First-principles data

Compound & System & Method & Remark & Result \\
\hline
α-cristobalite SiO2(101) with 4.9 single silanols per nm² & reaction O-SiH2(NHtBu)* + NH3 → O-SiH2(NH2)* + tBuNH2 (co-reactant's ligand exchange; following O-H* + SiH2(NHtBu)2 → O-SiH2(NHtBu)* + tBuNH2; the grafted Si is bonded to one O of the surface), 1.63 nm² cell & transition-state theory on RPBE//r2SCAN+rVV10 & r2SCAN+rVV10 missed its lab check on barriers; a higher saddle may lie on the way; a lower path may exist; the products lie above the transition state & log10 of the number of barrier crossings per second per free site from the gas at 1 Torr, 100 °C -11.4; log10 of the number of barrier crossings per second per free site from the gas at 1 Torr, 200 °C -8.8; log10 of the number of barrier crossings per second per free site from the gas at 1 Torr, 300 °C -7.1; log10 of the number of barrier crossings per second per free site from the gas at 1 Torr, 400 °C -5.8; log10(k/s⁻¹) from the adsorbed state at 100 °C -4.4; log10(k/s⁻¹) from the adsorbed state at 200 °C -1.1 \\
F/Si(100)-(2×1) with F-Si-Si-F dimers & etch step F2(g) → F (on a further Si) + F (on a further Si and its neighbour Si), with the surface's Si-Si parted (the first reaction of F2 near the C-Si dimer bond of (*Si)2(*SiF)CF; C in place of the reacting Si atom), 1.18 nm² cell & transition-state theory on HSE06-D3(BJ)//r2SCAN+rVV10 & r2SCAN+rVV10 missed its lab check on barriers; another bond may react more easily & decadic logarithm of the barrier-crossing frequency per vacant site in s⁻¹ from the gas at 1 Torr and 25 °C 2.3; decadic logarithm of the barrier-crossing frequency per vacant site in s⁻¹ from the gas at 1 Torr and 250 °C 2.7; decadic logarithm of the barrier-crossing frequency per vacant site in s⁻¹ from the gas at 1 Torr and 600 °C 3.1 \\